Computed values

r2SCAN on HSE06 geometries run on cubic In₂O₃, complex of Mg substituting for In and Zn substituting for In, charge -1, spin 1/2, on the In site with 6 O at a mean 2.18 Å and the In site with 6 O at a mean 2.19 Å, about C1 symmetry, nucleus: In with 6 O at 2.14 to 2.26 Å, 2.26 Å from the atom with the most spin (remark: this charge is never the stable one) finished: NQCC of ¹¹⁵In = 153 MHz, net spin within the atom's Voronoi cell = -0.006 electrons
HSE06 hybrid DFT run on Ga1 In1 O4 Zn1 (space group P2/m), Rh substituting for Ga, Ga and Zn ordered in rows, charge 0, spin 1, about Cs symmetry, nucleus: In with 6 O at 2.16 to 2.24 Å, 3.67 Å from the atom with the most spin finished: NQCC of ¹¹⁵In = 196 MHz, asymmetry parameter of the electric-field-gradient (EFG) tensor = 0.48, net spin within the atom's Voronoi cell = 0.000 electrons
PBEsol on HSE06 geometries run on wurtzite GaN (space group P63mc), Ca on Ga's site next to In on Ga's site, charge +1, spin 1, about Cs symmetry, nucleus: In with 4 N at 2.08 to 2.12 Å, part of the defect, 4.83 Å from the atom with the most spin finished: NQCC of ¹¹⁵In = -71.1 MHz, net spin within the atom's Voronoi cell = 0.001 electrons